Compound	Symmetry	System	Functional	Formation enthalpy [eV]
Sc2O2S	No. 194	neutral V_O defect, at the O-rich extreme	DFT (r2SCAN)	6.2
CsCl-type AlRu	-	neutral V_Ru defect, at the Ru-rich extreme	DFT (r2SCAN)	1.8
La2N2Te	C2/c	neutral La vacancy, La-rich	DFT (r2SCAN)	4.5
SnZrTe	No. 129	neutral V_Sn defect, at the Sn-rich extreme	DFT (r2SCAN)	0.9
InAuLa	No. 189	neutral V_La defect, at the La-rich extreme	DFT (r2SCAN)	3.1
antiperovskite InSc3N	No. 221	neutral V_Sc defect, at the Sc-rich extreme	DFT (r2SCAN)	2.1
B2 LaMg	Pm-3m	neutral Mg vacancy, Mg-rich	DFT (r2SCAN)	1.2
NbLi2F6	No. 162	neutral V_Li defect, at the Li-rich extreme	DFT (r2SCAN)	2.5